Computed values

At the r2SCAN meta-GGA level, the (010) surface plane of monoclinic ScCa2SbO6 in No. 14 (film 11.3 angstroms in thickness) shows a theoretical bandgap energy of 2.93 eV. According to r2SCAN meta-GGA, Si substituting for Ga in GaPSe3Te in P1 (1 in 6) has a length of lattice vector a of 5.939 Å, a cell length b of 6.112 Å, a lattice constant c of 6.249 Å, a mean dopant-site bond length (CN = 4) of 2.355 Å and a relative change in volume per atom of -0.605 %. At the BEEF-vdW level, Ag on the Mg site (AgMg) in orthorhombic SnAu3La3Mg2 in No. 38 (1 in every 8 substituted) shows a density of states within about 0.4 eV of the Fermi energy of 0.688 states/eV per atom. At the PET-OMat-S+D3(BJ) (machine-learned potential) level, a neutral Li interstitial (Li_i) in portlandite CaH2O2 (70-atom supercell, elemental reference states) shows an E_f of -1.12 eV. At the HSE06 hybrid DFT level, a two-dimensional crystal of monoclinic Co2TeO3Cl2 in No. 11 (2L) shows an electron affinity (EA) of 4.76 eV. At the AM05 level, triclinic SnLiRbBr5Cl in No. 1 shows a formation enthalpy of -1.27 eV per atom. At the DFT-LDA level, the (101) surface plane of tetragonal Au4Lu in No. 87 (film 10.5 angstroms in thickness) shows a density of states within about 0.2 eV of the Fermi energy of 0.381 states/eV per atom. At the DFT (PBEsol) level, a neutral missing P atom (VP) in tetragonal Co4CaP2 in No. 136 (28-site supercell) shows a density of states within about 0.4 eV of the Fermi energy of 1.089 states/eV per atom, a spin polarisation in the vicinity of the Fermi level of -4.75 %, a total spin magnetic moment of the cell of 1.95 Bohr magnetons and a largest local spin magnetic moment μ_spin of 0.299 Bohr magnetons.